orthorhombic tungstia (WO3) (P2_12_12_1, no. 19); r²SCAN+D4; magnetic moment per atom 0.00 μB/atom
CaAu2Ga2 (P4/nmm); DFT (r2SCAN); magnetic moment per atom 0.00 μB/atom
Ti3W5Cu6 (P4mm); DFT (PBE); magnetic moment per atom 0.03 μB/atom
cubic MgAuIn (F-43m, no. 216); DFT (r2SCAN); magnetic moment per atom 0.00 μB/atom
tetragonal LaNi2Si2N (I4/mmm, no. 139); DFT (r2SCAN); magnetic moment per atom 0.00 μB/atom
cubic MgAu2In (Fm-3m, no. 225); DFT (r2SCAN); magnetic moment per atom 0.00 μB/atom
tetragonal BaAlBO4 (I-4, no. 82); DFT (r2SCAN); magnetic moment per atom 0.00 μB/atom
trigonal Ba2Sn6Te9 (P-31m, no. 162); DFT (r2SCAN); magnetic moment per atom 0.00 μB/atom
tetragonal Rb2NbSCl5 (P4mm, no. 99); r²SCANh; magnetic moment per atom 0.00 μB/atom
hexagonal ReCo3B2 (P6/mmm, no. 191); DFT (PBE); magnetic moment per atom 0.00 μB/atom
monoclinic BeCrF4 (C2/c, no. 15); r²SCAN+U+rVV10 (remark: the magnetic order is undecided); magnetic moment per atom 0.67 μB/atom
cubic Zr6Fe14Co8Zn (Fm-3m, no. 225); DFT (r2SCAN); magnetic moment per atom 1.52 μB/atom
monoclinic MnCr2O6 (P2_1, no. 4); r²SCAN+U; magnetic moment per atom 0.78 μB/atom
BaLaSb3 (Fmmm); DFT (PBE); magnetic moment per atom 0.00 μB/atom
tetragonal Rh3Zn4 (I4/mmm, no. 139); DFT (r2SCAN); magnetic moment per atom 0.00 μB/atom
triclinic Mn5Ti7O16 (P-1, no. 2); r²SCAN+U; magnetic moment per atom 0.32 μB/atom
trigonal Eu3Au2Zn2As4 (P-3m1, no. 164); DFT (r2SCAN) (remark: the magnetic order is undecided); magnetic moment per atom 1.90 μB/atom
monoclinic Cu4Mn7O16 (C2/m, no. 12); DFT (r2SCAN); magnetic moment per atom 0.78 μB/atom
MnFeOF3 (P-1); r²SCAN+U; magnetic moment per atom 0.00 μB/atom
monoclinic Mn2V3O8 (Cm, no. 8); r²SCAN+U; magnetic moment per atom 0.00 μB/atom
tetragonal potassium hexabromohafnate (K2HfBr6) (I4/m, no. 87); r²SCAN+rVV10; magnetic moment per atom 0.00 μB/atom
tetragonal YBiV2O8 (I-4m2, no. 119); DFT (r2SCAN); magnetic moment per atom 0.00 μB/atom
K2PtO2 (Immm); r²SCAN+rVV10; magnetic moment per atom 0.00 μB/atom
orthorhombic Mn2CoGe2 (Amm2, no. 38); DFT (r2SCAN); magnetic moment per atom 1.55 μB/atom